| Crystal | Symmetry | System | Theory | Remark | Result |
|---|---|---|---|---|---|
| pristine Mo(110) | - | band of the rock of CH3 bonded to three Mo (the higher in wavenumber of 2 such; one mode per cell) at the reacting site after the step AlMe3 → AlMe2* + Me*, 1.1 nm² cell | rev-vdW-DF2 | not checked against measurements; the product may have lower forms | infrared intensity (per cell, field normal to the surface) 0.0 km/mol |
| monoclinic HfO2 | P21/c | Y on Hf's site next to interstitial Li, charge 0, atom: O with 1 Li at 1.97 Å, 3 Hf at 2.17 to 2.27 Å and 1 Y at 2.38 Å, 2.0 Å from the defect | r2SCAN ΔSCF | such values missed their lab check | core-level O 1s binding-energy shift (relative to the same site in the perfect crystal) -0.09 eV; core-level O 1s binding-energy shift (relative to the mean over O's sites in the perfect crystal) 0.15 eV; initial-state part of the O 1s shift (relative to the same site in the perfect crystal) -0.10 eV; final-state (screening) part of the O 1s shift (relative to the same site in the perfect crystal) 0.01 eV |
| amorphous Ga-Zn oxide (Ga:Zn = 1:1) | - | O atom (bonded to 1 Ga and 3 Zn; 3.24 Å from the defect) at an O vacancy holding one H (charge +1; as H on metal; the missing O was bonded to 2 Ga and 1 Zn; nearest metals Ga at 1.6 Å, Ga at 2.0 Å, Zn at 2.5 Å, Zn at 3.1 Å and Zn at 3.3 Å) | DFT-r2SCAN | not checked against measurements; a learned potential made the glass; without the cell's charged background, about 0.2 eV higher per unit of positive charge; with the core hole its sign may differ | initial-state O 1s binding-energy shift (relative to its element's mean in the defect-free film) 0.58 eV; initial-state O 1s binding-energy shift (relative to the same atom without the defect) 0.43 eV |
| AlSb (aluminum antimonide) | F4̄3m, no. 216 | tellurium on the antimony sublattice at the Sb-core 90° Shockley partial dislocation, Burgers vector 1/6⟨112⟩, line along ⟨110⟩, glide plane (111), core structure: glide set, with the double-period reconstruction, one defect per 17.5 Å of line | dielectric-dependent r2SCAN hybrid on r2SCAN geometries | the same calculation in r2SCAN missed its lab check in Si; the core shifts or is rebuilt, so it depends on the defects' spacing; includes the potential of a charged line, which depends on the cell | binding energy to the dislocation (positive if they attract, Fermi level at mid-gap, charge -2 at the core and +1 in the bulk) 1.09 eV |
| five-coordinate site of α-AlF₃(011̄2) | - | ligand transfer F* + HI → I* + HF, which hands I to a top Al atom (originally bonded to 5 F), 1.92 nm² cell | r2SCAN+rVV10 | - | zero-point correction to the adsorption energy before reaction 0.05 eV; zero-point correction to the reaction energy (from the separated reactants to the separated products) 0.05 eV |
| zinc-blende Ge₀.₅Si₀.₅ | - | Ca(Si), ordered model, charge -2, Ca relaxed off the site | PBEsol (partly with r2SCAN force constants) + T-matrix | not checked against measurements; from a small supercell, whose images affect the defect strongly; the real, disordered material conducts heat much less well; rough, as an atom is too loosely held to be harmonic | lowest resonant phonon-scattering frequency (sharp or broad, from the scattering phase shifts) 1.5 THz |
| α-Al₂O₃ | - | C(Al)–Vac(O), net spin 2 μB at charge -1 and 1 μB at charge -2 | HSE06 + one-dimensional multiphonon theory | the same atoms are lower as another defect; it has rearranged away from the named sites; depends on where the coupling is taken; such values missed their lab check badly, and real capture can be far faster | direct multiphonon capture cross-section at 300 K (electron capture at charge -1) 3.3e-23 cm²; direct multiphonon capture cross-section at 150 K (electron capture at charge -1) 5.8e-24 cm²; direct multiphonon capture cross-section at 450 K (electron capture at charge -1) 1.3e-22 cm²; direct multiphonon capture coefficient at 300 K (electron capture at charge -1) 6.3e-16 cm³/s; activation energy of the capture cross-section near 300 K (electron capture at charge -1) 0.08 eV |
| Ge(100)-(2×1):H,OH (one of each per dimer, OH at the same end of every dimer in a row) | - | band of the Hf-O stretch of O bonded to Ge and Hf (mixed with the motion of the slab's own bonds; Ge-O stretch of O bonded to Ge and Hf; 2 modes per cell) at the reacting site after the step O-H* + Hf(NEtMe)4 → O-Hf(NEtMe)3* + HNEtMe, 1.3 nm² cell | DFT-PBEsol | the product may have lower forms | mean length of the stretching bonds 1.950 Å |
| wurtzite GaN | P63mc | Al on Ga's site next to Fe on Ga's site, net spin 5 μB at charge 0 and 4 μB at charge -1 | DFT-HSE06 | such values missed their lab check | emission width at 0 K (hole capture at charge -1) 0.47 eV |
| reaction Ru(PhEt)(chd)* → Ru(cyclo[CH2CHCHCHCHCH])(PhEt)* + H* on Ru(10-15) | - | PhEt: ethylbenzene, chd: 1,3-cyclohexadiene | harmonic transition-state theory on optB88-vdW//rev-vdW-DF2 | the same calculation in rev-vdW-DF2 missed its lab check on barriers; an adsorbate's ring lies on the surface, and has nearly left its metal | log10 of the backward rate constant in s⁻¹ (300 °C, per site at unit coverages) 7.0 |
| ZnO (zinc oxide) | - | In(Zn)–N(O), charge 0, C3v symmetry | PBEsol at r2SCAN's lattice | - | mean distance from N to 3 Zn neighbours (for the defect's N) 1.925 Å |
| aqueous [Ti(C2O4)2(OH)(H2O)]⁻ | - | octahedral, singlet, ligand bound by 4 carboxyl O; ligand, in any protonation state: oxalate | B3LYP-D4/C-PCM with 12 explicit outer waters | - | mean bond length from Ti to the ligand's carboxyl O 2.022 Å; mean bond length from Ti to hydroxide 1.758 Å; mean bond length from Ti to water 2.005 Å; number of hydrogen bonds donated to the outer waters 3; number of hydrogen bonds accepted from the outer waters 7 |
| a free-standing (101) film of 6 cation layers cut from anatase (I41/amd) TiO2 | - | 2×1 cell, bare, doped with 1 Ge for Ti per 39 Å² cell, dopants in the outermost cation layer | one-shot HSE06 on r2SCAN+rVV10 orbitals and geometries | not checked against measurements; the k-mesh can miss a band edge | ionisation energy (face near the dopants) 8.50 eV; ionisation energy (far face) 8.40 eV |
| Si2N2O | Cmc21 | B on Si's site next to F on O's site, charge -1, spin 1/2, about C1 symmetry, nucleus: O with 2 Si at 1.61 to 1.63 Å, 4.08 Å from the atom with the most spin | PBEsol on HSE06 geometries | this charge is never the stable one | isotropic ¹⁷O hyperfine coupling a -15.3 MHz; axial ¹⁷O hyperfine coupling b (A∥ = a + 2b) -0.67 MHz; quadrupole coupling eQVzz/h of ¹⁷O -5.04 MHz; net spin on the atom (in its Voronoi cell) 0.007 electrons |
| reconstructed F-terminated a-SiO₂ surface | - | one impact of a neutral 25 eV Ar atom, incident along the normal, aimed at a point 0.1 Å from the highest atom, which is F, on a line that passes 0.10 Å from F 0.8 Å above the top and 1.02 Å from Si 0.4 Å below the top, slab at 0 K | PBEsol on r2SCAN geometries | not checked against measurements; a longer run might end differently; the slab is thin for this impact; one trajectory, not a mean; a learned potential made the glass | lasting energy change (of the relaxed slab and whatever left it, at rest, over the untouched slab and the free projectile) 4.28 eV |
| Al(CH₃)Cl₂ on the (001) face of Al/Cu-terminated η2-CuAl in the b < c < a setting | - | - | detailed balance with unit sticking on RPBE//rev-vdW-DF2 | the same calculation in rev-vdW-DF2 missed its lab check on binding energies | log10 of the desorption rate constant in s⁻¹ (200 °C) 4.7; log10 of the desorption rate constant in s⁻¹ (300 °C) 6.9; log10 of the desorption rate constant in s⁻¹ (400 °C) 8.3 |